DFT results

DFT-HSE06 gives Zn2SnSiAs4 in I-4, No. 82 a computed smallest valence-to-conduction band separation at the same k-point of 1.35 eV, a density of 5.09 g/cm³ and an energy above the convex hull of competing phases of 7 meV per atom.
r2SCAN+D4 gives Y3C in P-3m1, No. 164 a maximum local magnetic moment of 0.17 μ_B, a net magnetization of 0.00 T, a magnitude of the spin polarisation of the Fermi-level density of states of 0.00 % and a lowest energy among non-FM spin configurations, referenced to FM of -8 meV per magnetic atom.
r2SCAN+rVV10 predicts that CrB11S12O54 in P1, No. 1 (remark: the magnetic order is undecided) has a net magnetization of 0.0 μB per atom.
DFT-r2SCAN predicts that CsEuMo2O8 in Pccm, No. 49 has a density of 5.08 g/cm³, an energy above the convex hull of competing phases of -35 meV per atom and an energy of cohesion of 5.56 eV/atom.
DFT-HSE06 gives Cu2Al2TeS3 in C2, No. 5 a volume of 21 A^3/atom.
r2SCAN+rVV10 gives In7Sb24AsS48 in Cm, No. 8 a density of 4.24 g/cm³, an energy above the convex hull of competing phases of 109 meV per atom and an energy of cohesion of 3.26 eV/atom.
r2SCAN+U gives Co2GeO4 in Fd-3m a maximum local magnetic moment of 2.61 μ_B, a net magnetization of 0.00 T and a lowest energy among non-FM spin configurations, referenced to FM of -1 meV per magnetic atom. In the lab, it shows an ordered moment of 3.2 μB (cubic, for Co, 4.2 K).
RPA, on RPBE's structures gives the (11-20) YMg2Rh3 surface in P-3m1, No. 164 (sites: 2) a RPA adsorption energy of CO of -1.83 eV.